DFT results

PBE0-D3(BJ)//ωB97X-D3(BJ) predicts that gaseous ZnEt(nBu) (name: butyl(ethyl)zinc) (remark: not checked against measurements) has an adiabatic ionization energy of 7.80 eV.